formula  space group  theory  result
CaRuIn5  No. 123  r²SCAN  unscreened free-carrier plasma energy ħω_p 4.37 eV; position of the lowest plasmon resonance 12.07 eV; quasi-static Q_LSPR (−ε1/ε2) at 633 nm 0.16; solar absorptance αs (opaque) 38 %; fraction of daylight transmitted by a 10-nm-thick film 17 %; spectral width of the indefinite-permittivity range 0.00 eV
Hf3Ru3GeAs2  No. 189  r²SCAN  unscreened free-carrier plasma energy ħω_p 3.48 eV; minimum Drude plasma frequency over polarization directions 2.40 eV; position of the lowest plasmon resonance 21.09 eV; solar absorptance αs (opaque) 48 %; fraction of daylight transmitted by a 10-nm-thick film 20 %; spectral width of the indefinite-permittivity range 0.00 eV
Sr3TiNb2O9  No. 164  r2SCAN+U  unscreened free-carrier plasma energy ħω_p 3.95 eV; position of the lowest plasmon resonance 1.91 eV; width of the transparency window above the plasmon 2.75 eV; ⟨ε2^inter⟩ (800–2500 nm) 0.42
Sc2Zn2Al  No. 71  r²SCAN  unscreened free-carrier plasma energy ħω_p 4.27 eV; minimum Drude plasma frequency over polarization directions 3.28 eV; position of the lowest plasmon resonance 13.75 eV; quasi-static Q_LSPR (−ε1/ε2) at 633 nm 0.54; solar absorptance αs (opaque) 39 %; fraction of daylight transmitted by a 10-nm-thick film 38 %
LaRh2GeSi  I4mm  r²SCAN  unscreened free-carrier plasma energy ħω_p 4.03 eV; minimum Drude plasma frequency over polarization directions 3.31 eV; position of the lowest plasmon resonance 14.36 eV; solar absorptance αs (opaque) 47 %; fraction of daylight transmitted by a 10-nm-thick film 33 %; spectral width of the indefinite-permittivity range 0.00 eV
BaAu2P  No. 119  r2SCAN+rVV10  unscreened free-carrier plasma energy ħω_p 3.32 eV; minimum Drude plasma frequency over polarization directions 2.77 eV; position of the lowest plasmon resonance 11.99 eV; solar absorptance αs (opaque) 63 %; fraction of daylight transmitted by a 10-nm-thick film 48 %; spectral width of the indefinite-permittivity range 0.13 eV
La2YInO  P4/mmm  r2SCAN+rVV10  unscreened free-carrier plasma energy ħω_p 3.74 eV; position of the lowest plasmon resonance 12.58 eV; quasi-static Q_LSPR (−ε1/ε2) at 633 nm 0.41; solar absorptance αs (opaque) 43 %; fraction of daylight transmitted by a 10-nm-thick film 30 %; spectral width of the indefinite-permittivity range 0.00 eV
Cu5Ag2  No. 139  r²SCAN  unscreened free-carrier plasma energy ħω_p 8.70 eV; minimum Drude plasma frequency over polarization directions 8.11 eV; quasi-static Q_LSPR (−ε1/ε2) at 633 nm 1.9; solar absorptance αs (opaque) 17 %; fraction of daylight transmitted by a 10-nm-thick film 42 %; spectral width of the indefinite-permittivity range 0.00 eV
V2Mo  No. 139  r²SCAN  unscreened free-carrier plasma energy ħω_p 6.94 eV; minimum Drude plasma frequency over polarization directions 6.27 eV; position of the lowest plasmon resonance 11.17 eV; quasi-static Q_LSPR (−ε1/ε2) at 633 nm 0.06; solar absorptance αs (opaque) 33 %; fraction of daylight transmitted by a 10-nm-thick film 15 %
Pd14InSb  No. 123  r²SCAN  unscreened free-carrier plasma energy ħω_p 4.13 eV; minimum Drude plasma frequency over polarization directions 4.06 eV; quasi-static Q_LSPR (−ε1/ε2) at 633 nm 0.61; solar absorptance αs (opaque) 32 %; fraction of daylight transmitted by a 10-nm-thick film 25 %; spectral width of the indefinite-permittivity range 0.00 eV
PtAu2  P-3m1  r²SCAN  unscreened free-carrier plasma energy ħω_p 7.09 eV; minimum Drude plasma frequency over polarization directions 6.74 eV; quasi-static Q_LSPR (−ε1/ε2) at 633 nm 0.70; solar absorptance αs (opaque) 29 %; fraction of daylight transmitted by a 10-nm-thick film 28 %; spectral width of the indefinite-permittivity range 0.00 eV
LaMgAuIn  No. 216  r²SCAN  unscreened free-carrier plasma energy ħω_p 5.16 eV; position of the lowest plasmon resonance 11.93 eV; quasi-static Q_LSPR (−ε1/ε2) at 633 nm 0.74; solar absorptance αs (opaque) 36 %; fraction of daylight transmitted by a 10-nm-thick film 32 %; ⟨ε2^inter⟩ (800–2500 nm) 32